{"formula": "tetragonal Pb7Si", "sg": "P-4m2", "xc": "r²SCAN", "remark": "doubtful", "density of states N(E) averaged over approximately E_F ± 0.2 eV [states/eV per atom]": 0.275}
{"formula": "BaAg2TlSe4", "sg": "I-42m", "xc": "GGA-PBEsol", "density of states N(E) averaged over approximately E_F ± 0.2 eV [states/eV per atom]": 0.249, "VRH shear modulus G [GPa]": 18.14, "Hill Young's modulus E_H [GPa]": 48.07, "elastic stiffness coefficient c11 [GPa]": 95.92, "elastic stiffness coefficient c12 [GPa]": 62.49, "elastic stiffness coefficient c13 [GPa]": 24.79}
{"formula": "MnCr5", "sg": "Cmmm", "case": "on the lattice of MoCr5", "xc": "r²SCAN", "density of states N(E) averaged over approximately E_F ± 0.2 eV [states/eV per atom]": 1.002}
{"formula": "tetragonal SrPtIn6", "sg": "P4/mmm", "xc": "AM05", "density of states N(E) averaged over approximately E_F ± 0.2 eV [states/eV per atom]": 0.333}
{"formula": "SrZrSb", "sg": "I4/mmm", "xc": "DFT-LDA", "density of states N(E) averaged over approximately E_F ± 0.2 eV [states/eV per atom]": 0.851}
{"formula": "RhNiAgIn3", "sg": "Amm2", "xc": "BEEF-vdW", "density of states N(E) averaged over approximately E_F ± 0.2 eV [states/eV per atom]": 0.473}
{"formula": "orthorhombic CuPdNi2Al2", "sg": "Amm2", "xc": "HISS", "density of states N(E) averaged over approximately E_F ± 0.2 eV [states/eV per atom]": 0.290}
{"formula": "orthorhombic Pt6Cu2Zn", "sg": "Fmmm", "case": "with the lattice vectors of Au6Cu2Zn", "xc": "GGA-PBEsol", "density of states N(E) averaged over approximately E_F ± 0.2 eV [states/eV per atom]": 1.065, "VRH shear modulus G [GPa]": 42.73, "Hill Young's modulus E_H [GPa]": 116.2, "Poisson's ratio (Voigt–Reuss–Hill average)": 0.360, "polycrystalline P-wave velocity [km/s]": 3.456, "aggregate shear-wave velocity V_S [km/s]": 1.616}
{"formula": "Hf3AuN", "sg": "Pm-3m", "case": "-1% biaxial strain in the (110) plane", "xc": "GGA-PBEsol", "density of states N(E) averaged over approximately E_F ± 0.2 eV [states/eV per atom]": 0.532, "E_strained − E_unstrained [meV per atom]": 3.334, "avg. in-plane stress (+ = tension) [GPa]": -3.326}
{"formula": "trigonal Fe2Ga", "sg": "P-3m1", "xc": "revTPSS", "density of states N(E) averaged over approximately E_F ± 0.2 eV [states/eV per atom]": 0.459, "average electron speed at the Fermi level [10⁵ m/s]": 5.318, "spin polarization P close to the Fermi level [%]": -20.63, "largest local magnetic moment (spin contribution) [μ_B]": 2.343}
{"formula": "tetragonal Pd5Ag2As", "sg": "I4/mmm", "case": "-2.25% (110) biaxial strain", "xc": "r²SCAN", "density of states N(E) averaged over approximately E_F ± 0.2 eV [states/eV per atom]": 0.458, "E_strained − E_unstrained [meV per atom]": 2.985, "avg. in-plane stress (+ = tension) [GPa]": -1.184}
{"formula": "monoclinic CrV2NbN4", "sg": "C2/m", "xc": "GGA-PBEsol", "density of states N(E) averaged over approximately E_F ± 0.2 eV [states/eV per atom]": 0.580, "spin polarization P close to the Fermi level [%]": 17.15, "largest local magnetic moment (spin contribution) [μ_B]": 2.090}
{"formula": "hexagonal CrIr3", "sg": "P63/mmc", "case": "uniaxially strained by +0.75% along [0001]", "xc": "r²SCAN", "density of states N(E) averaged over approximately E_F ± 0.2 eV [states/eV per atom]": 0.681, "spin polarization P close to the Fermi level [%]": 37.93, "largest local magnetic moment (spin contribution) [μ_B]": 2.030}
{"formula": "tetragonal Ba3ScPt4", "sg": "P4/mmm", "xc": "mBEEF", "density of states N(E) averaged over approximately E_F ± 0.2 eV [states/eV per atom]": 0.262}
{"formula": "tetragonal Nb2MoCu", "sg": "P4/mmm", "xc": "r²SCAN", "density of states N(E) averaged over approximately E_F ± 0.2 eV [states/eV per atom]": 0.803, "average electron speed at the Fermi level [10⁵ m/s]": 3.620}
{"formula": "cubic Fr2AgCl6", "sg": "Fm-3m", "case": "at 4.5 GPa", "xc": "GGA-PBEsol", "density of states N(E) averaged over approximately E_F ± 0.2 eV [states/eV per atom]": 0.292}
{"formula": "In2Se", "sg": "C2/m", "xc": "mTASK", "density of states N(E) averaged over approximately E_F ± 0.2 eV [states/eV per atom]": 0.072}
{"formula": "tetragonal CaAu4In2", "sg": "I4/mmm", "case": "-3% equibiaxial strain in (100), other strain components zero", "xc": "GGA-PBEsol", "density of states N(E) averaged over approximately E_F ± 0.2 eV [states/eV per atom]": 0.297, "E_strained − E_unstrained [meV per atom]": 26.73, "avg. in-plane stress (+ = tension) [GPa]": -7.666}
{"formula": "tetragonal Ti2Ag5", "sg": "I4/mmm", "xc": "AM05", "density of states N(E) averaged over approximately E_F ± 0.2 eV [states/eV per atom]": 0.458}
{"formula": "Ta8Hg", "sg": "I4/mmm", "xc": "rMS-RPBEl", "density of states N(E) averaged over approximately E_F ± 0.2 eV [states/eV per atom]": 0.807}
{"formula": "tetragonal V7Ag", "sg": "I4/mmm", "xc": "LDA (VWN)", "remark": "doubtful: the average over energy may be far from the value at the Fermi level itself, and can even change the other way", "density of states N(E) averaged over approximately E_F ± 0.2 eV [states/eV per atom]": 1.111}
{"formula": "PbCd2SnS4", "sg": "Pmmm", "xc": "HSE", "density of states N(E) averaged over approximately E_F ± 0.2 eV [states/eV per atom]": 0.106}
{"formula": "trigonal PdAu3Ga6", "sg": "P3m1", "case": "at 8 GPa", "xc": "DFT-LDA", "density of states N(E) averaged over approximately E_F ± 0.2 eV [states/eV per atom]": 0.289}
{"formula": "tetragonal BaCrS2", "sg": "P4/nmm", "case": "-1.5% (001) biaxial strain", "xc": "TM", "density of states N(E) averaged over approximately E_F ± 0.2 eV [states/eV per atom]": 0.135, "spin polarization P close to the Fermi level [%]": 69.30, "largest local magnetic moment (spin contribution) [μ_B]": 3.485, "E_strained − E_unstrained [meV per atom]": 5.718, "avg. in-plane stress (+ = tension) [GPa]": -2.569}